DFT results

Sr<sub>3</sub>Ca<sub>3</sub>GeO<sub>8</sub> (space group C2/m) by GGA-PBEsol -> formation energy -2.67 eV per atom
YVOSe<sub>2</sub> (space group C2/m) by HISS -> mean atomic volume 18.0 Å3/atom
K<sub>2</sub>CaI<sub>2</sub>Br<sub>2</sub> (space group Cm) by r²SCAN -> formation energy -2.05 eV per atom
Cu3Au-type HfPt<sub>3</sub> by LAK -> DOS within ~0.2 eV of E<sub>F</sub> 0.054 states/eV per atom
chalcopyrite AgAlS<sub>2</sub>, +1.2% (001) biaxial strain by GLLB-SC -> calculated smallest valence-to-conduction band gap at the same k-point 3.756 eV [experiment: unstrained AgAlS2 (chalcopyrite, I-42d): band gap = 3.13 eV]
In<sub>2</sub>Al<sub>3</sub>As<sub>2</sub>Sb<sub>3</sub> (space group R3m) by GW (G₀W₀@r²SCAN) (remark: doubtful: the result may have an error that comes from the set-up or the analysis) -> calculated smallest valence-to-conduction band gap at the same k-point 1.045 eV
La<sub>6</sub>As<sub>2</sub>SbBi<sub>3</sub> (space group C2/m) by HSE -> formation energy -1.49 eV per atom
In<sub>2</sub>AlGaSe<sub>6</sub> (space group P1) by r²SCAN -> density 4.824 g/cm³, mean nearest-neighbour (NN) spacing 2.416 angstrom, lattice parameter a 6.965 angstrom, b 6.981 angstrom, unit-cell parameter c 7.008 angstrom, average distance from Ga to its 4 nearest neighbors 2.436 angstrom
Zr4PdAg3 (space group P4/mmm) by MACE-MPA-0 (machine-learned potential) -> lowest zone-centre optic mode frequency (negative when imaginary) 46.47 cm-1
TiNb<sub>2</sub>CN<sub>2</sub> (space group Cm) by GGA-PBEsol -> mean bond length between the Nb site and its 6 nearest neighbours 2.207 angstrom
TiHfNiAu (space group P4mm) by SevenNet-l3i5 (machine-learned potential) (remark: without LO-TO splitting) -> maximum zone-center phonon frequency (no LO-TO splitting) 198 cm-1
Mg<sub>2</sub>Cd<sub>2</sub>SSe<sub>3</sub> (space group P3m1), under biaxial strain of +2% in the (11-20) plane, other dimensions fixed by r²SCAN -> static ε<sub>r</sub> 8.4
YAgGa<sub>2</sub>Al (space group I-4m2) by TM -> formation energy -0.50 eV per atom
CaIr2SiPb (space group I4mm) by GGA-PBEsol -> DOS within ~0.2 eV of E<sub>F</sub> 0.310 states/eV per atom, Hill-averaged shear modulus G<sub>H</sub> 54.88 GPa, Young's modulus (Voigt–Reuss–Hill average) 139.9 GPa, elastic stiffness coefficient c<sub>11</sub> 195.2 GPa, elastic stiffness coefficient c<sub>12</sub> 86.09 GPa, elastic stiffness coefficient c<sub>13</sub> 66.72 GPa
Hf<sub>2</sub>S<sub>3</sub>Se (space group Pm), under biaxial strain of -2.25% in the (100) plane, other dimensions fixed by r²SCAN+D3(BJ) -> strain-induced change in total energy 13.13 meV per atom, average in-plane stress (tensile positive) -4.231 GPa
La<sub>2</sub>CdO<sub>2</sub> (space group I4/mmm), cell parameters taken from La<sub>2</sub>ZnO<sub>2</sub> by r²SCAN (remark: without LO-TO splitting) -> maximum zone-center phonon frequency (no LO-TO splitting) 402 cm-1
Ca<sub>3</sub>BAsO<sub>3</sub> (space group P6<sub>3</sub>/mmc) by GGA-PBEsol -> directionally averaged hole effective mass (harmonic mean) 0.714 m0, Hill-averaged shear modulus G<sub>H</sub> 45.99 GPa, Young's modulus (Voigt–Reuss–Hill average) 112.6 GPa, elastic stiffness coefficient c<sub>11</sub> 161.1 GPa, elastic stiffness coefficient c<sub>12</sub> 43.35 GPa
LiNbF6 (space group Fm-3m) by HSE -> mean atomic volume 15.1 Å3/atom
Ba<sub>2</sub>AlTaO<sub>6</sub> (space group Fm-3m), 5 GPa by rSCAN -> mean atomic volume 12.3 Å3/atom
Pb<sub>3</sub>ZnSe<sub>4</sub> (space group I-42m), cell parameters taken from Hg<sub>3</sub>ZnSe<sub>4</sub> by HISS -> calculated smallest valence-to-conduction band gap at the same k-point 0.265 eV
LiIrS<sub>2</sub> (space group R-3m) by DFT-LDA -> mean atomic volume 15.4 Å3/atom
CuCNO (space group P6<sub>3</sub>mc) by WC -> effective mass of electrons 0.72 m0
Ti3Pt3GeSi2 (space group Imm2) by HSE12s (remark: doubtful) -> effective mass of electrons 1.51 m0
YSc3O8 (space group Cm), +1.6% biaxial strain in the (010) plane by r²SCAN0 -> calculated smallest valence-to-conduction band gap at the same k-point 6.492 eV
CsInO<sub>2</sub> (space group R-3m) by r²SCAN+D4 -> static ε<sub>r</sub> 13.3
PO<sub>2</sub> (space group C2) by r²SCAN+D3(BJ) -> lowest zone-centre optic mode frequency (negative when imaginary) 24.51 cm-1
K2AcSbS4 (space group P2/m) by PET-OMat-S (machine-learned potential) -> formation energy -1.28 eV per atom
IrRhPt10 (space group C2/m) by GGA-PBEsol -> speed of sound (longitudinal, polycrystalline) 4.451 km/s, transverse sound velocity v<sub>t</sub> of the polycrystalline aggregate 2.066 km/s, Debye temperature (elastic) 282.0 K
RuNi<sub>2</sub>Cu (space group P-6m2), +1% (11-20) biaxial strain by DFT-LDA -> calculated bandgap 0.00 eV
PtNiSi (space group P3m1) by r²SCAN+SOC -> mean atomic volume 13.4 Å3/atom
K3Ag3Bi2 (space group R-3m) by r²SCAN-L -> effective mass of electrons 0.25 m0
rock-salt ScSe, -1% (001) biaxial strain by DFT-LDA -> lowest zone-centre optic mode frequency (negative when imaginary) 251.5 cm-1